Calculated properties

1. diamond cubic silicon (Fd-3m), S–vacancy pair (S_Si–V_Si), in its lowest form at each charge: DD-r2SCAN minimum principal component of the elastic dipole tensor, charge state -1, Fermi level at the valence band maximum (positive for expansion) -19.8 eV, elastic dipole tensor, middle principal component, q = -1, E_F at VBM, positive if the defect expands the lattice -8.8 eV, highest elastic dipole principal value for the defect with charge -1, Fermi level at the top of the valence band (expansion positive) -4.9 eV
2. zincblende zinc selenide, Li-Li pair (Li_Zn–Li_Zn), charge 0, atom: Li with 3 Se at 2.43 to 2.45 Å, part of the defect: HSE06 ΔSCF on r2SCAN geometries (remark: such values missed their lab check, which had only other elements) Li 1s BE shift referenced to the lithium-on-zinc defect with charge -1 1.13 eV